* CCl2NSSc (Pmc2_1, #26): r2SCAN+rVV10 E_form -1.30 eV atom⁻¹
* CHf4N2S2 (P-3m1, #164), wavelength: 633, thickness: 10: PBEsol, for the best-conducting or the mean polarisation lowest plasmon energy (best-conducting or mean polarization) 1.74 eV